Task: estimate the SOGGA result for Ca2Rh3As in R-3m.
Answer: density of states within about 0.4 eV of the Fermi level 0.578 states/eV per atom

Q: What does GGA-PBEsol give for a neutral vacant silver site in AgCu<sub>2</sub> in I4/mmm, #139 (27 atoms per supercell)?
A: The density of states within about 0.4 eV of the Fermi level is 0.298 states/eV per atom.